DFT results

PBEsol run on Al2CGa2O4 (Cc, No. 9) finished: ΔE_mix vs. Cmc21 Al4CO4 and Cmc21 Ga4CO4 = -10.81 meV per atom